Formula  Symmetry  Method  Atomic volume [Å³/atom]
NbSn2S6  C2/m  rVV10  22.9